{"compound": "LiGdHg₂Cd₁₂S₁₆", "space_group": "I-42m, tetragonal", "system": "temperature: 300", "method": "self-consistent phonons (a learned potential corrected by r2SCAN+rVV10, on DFT's structure as the potential relaxed it when warm)", "static frequency of the softest supercell mode at 300 K from SCPH with an r2SCAN-corrected MLIP [cm^-1]": 20, "SCPH static frequency of the lowest cell-doubling phonon at 300 K with an r2SCAN-corrected MLIP [cm^-1]": 20, "lowest static optical phonon frequency at Γ (SCPH, r²SCAN-corrected potential, 300 K) [cm^-1]": 29, "anharmonicity measure σ including zero-point motion at 300 K from SCPH with an r2SCAN-corrected potential": 0.28, "volume at 300 K from SCPH with an r2SCAN-corrected machine-learned potential [Å3/atom]": 25.21, "F_vib(300 K, SCPH, r2SCAN-corrected MLIP) [meV/atom]": -31.0}